Calculated properties

HSE06 predicts that a fluorine dopant on an oxygen site (F_O) in La₄O (Pm3̄m) (25% F doping) has a density of states within about 0.4 eV of the Fermi level of 0.919 states/eV per atom.
PBEsol predicts that a neutral vacancy on the germanium sublattice (V_Ge) (site 11 of 11) in SnGe₁₁ (Pm) (supercell of 24 atoms) has a density of states within about 0.4 eV of the Fermi level of 0.229 states/eV per atom.